First-principles data

DFT-PBE predicts that a neutral Se vacancy (6-fold site) in a sheet of Y2Se3 (35-atom cell) has an electron affinity of 4.54 eV.
hybrid DFT (HSE06) predicts that a 2D form of S₂SeTeZr₂ has an electron affinity of 5.11 eV.
hybrid DFT (HSE06) gives a 2D form of Cl₂O₂TiZn (remark: doubtful) an electron affinity of 4.95 eV.
vdW-DF predicts that a 2D form of orthorhombic ordered W₀.₅Mo₀.₅Te₂ [Pmma, #51] (3-layer) has an electron affinity of 3.95 eV.
HSE06@PBE gives the (0001) surface of β-Si3N4 [P63/m] (7.3 Å film) an electron affinity of 3.41 eV. Experimentally, Si3N4 (amorphous) has an electron affinity of 2 eV.
HSE06@PBE predicts that a film, in (110) orientation, of gallium antimonide (about 13 Å thick, with arsenic in place of the outermost antimony) has an electron affinity of 4.05 eV.
HSE06@PBE gives the (11-20) surface of AlInO3 [R3c] (5.2 Å film) an electron affinity of 4.53 eV.
PBE+D3(BJ) gives a 2D form of 3R-molybdenum disulfide [R3m, #160] (1L) an electron affinity of 4.10 eV. In experiments on MoS2 (P63/mmc), the electron affinity is 4 eV.
HSE06@PBE predicts that the (10-10) facet of 4H-silicon carbide (10.7-Å-thick slab passivated with hydrogen) has an electron affinity of 2.02 eV.
WC predicts that the (110) facet of aluminum antimonide (10.9 Å thick) has an electron affinity of 4.43 eV. When it is measured, the electron affinity is 3.65 eV (single crystal, (110) face, photoelectric threshold minus gap).
hybrid DFT (HSE06) predicts that the (010) facet of monoclinic O₅TaV [P2₁/m, #11] (5.6 Å thick) has an electron affinity of 4.47 eV.
WC predicts that the (100) surface of γ-P3N5 [Imm2] (5.2 Å film) has an electron affinity of 4.46 eV.
DFT (r2SCAN) gives the (11-20) facet of trigonal Si₅Sn [P3m1, #156] (4.0-Å-thick slab passivated with hydrogen) an electron affinity of 2.92 eV.
TPSS predicts that the (100) facet of orthorhombic ordered Sn₀.₅Si₀.₅O₂ [Pmn2₁, #31] (5.9 Å thick) has an electron affinity of 5.96 eV.
HSEsol gives the point defect P_Se in a sheet of molybdenum diselenide (1 out of 24) an electron affinity of 5.40 eV.
PBE0@PBE predicts that the (110) facet of monoclinic lutetium pyrosilicate [C2/m, #12] (15.9 Å thick) has an electron affinity of 1.75 eV.
DFT (r2SCAN) predicts that the (010) facet of monoclinic N₂OSiTi [Cc, #9] (8.7 Å thick) has an electron affinity of 3.17 eV.
DFT-PBEsol predicts that a 2D form of BiSSb₃Se₃Te₂ (remark: doubtful) has an electron affinity of 4.98 eV.
DFT-PBEsol gives the point defect In_Zr in a sheet of Cl₂HfN₂Zr (1 out of 4) (remark: doubtful) an electron affinity of 6.35 eV.
DFT (LDA) gives the (11-20) facet of wurtzite Si₀.₅Ge₀.₅ (3.9-Å-thick slab passivated with hydrogen) an electron affinity of 2.68 eV.
DFT-PBE predicts that the (100) facet of triclinic BaFe₂O₈P₂ [P-1, #2] (12.1 Å thick) has an electron affinity of 4.51 eV.
DFT-PBE gives a film, in (10-10) orientation, of germanium telluride (about 7 Å thick, with selenium in place of the outermost tellurium) an electron affinity of 4.50 eV.
HSE06@PBE gives the (11-20) facet of trigonal AlAsInP [P3m1, #156] (8.2 Å thick) an electron affinity of 3.56 eV.
DFT-PBE gives the (110) facet of tetragonal InN₃ScY [I4mm, #107] (9.5 Å thick) an electron affinity of 2.97 eV.
DFT (LDA) predicts that a 2D form of monoclinic Ge₂Sb₄Se₃Te₅ [Cm, #8] (1L) (remark: doubtful) has an electron affinity of 5.34 eV.
DFT-PBEsol predicts that a sheet of ScSbSTe2 [R3m] (1 layer) (remark: doubtful) has an electron affinity of 3.44 eV.
revPBE gives the (010) facet of orthorhombic N₂Na₃O₆P [Imm2, #44] (15.7 Å thick) an electron affinity of 2.61 eV.
HSE06@PBE gives a 2D form of orthorhombic arsenic trioxide [Fdd2, #43] (1L) an electron affinity of 1.47 eV.
PBE+D3(BJ) predicts that a 2D form of monoclinic GeS₂Se₂Sn [Pm, #6] (1L) (remark: doubtful) has an electron affinity of 5.68 eV.
DFT-PBE gives the (110) facet of cubic BiCePd [F-43m, #216] (4.9 Å thick) an electron affinity of 2.99 eV.
HSE06@PBE gives a 2D form of Se₅Sn₃Te (remark: doubtful) an electron affinity of 4.98 eV.
DFT-PBEsol predicts that the (11-20) facet of trigonal zinc silicon nitride [P3m1, #156] (6.1 Å thick) has an electron affinity of 4.10 eV.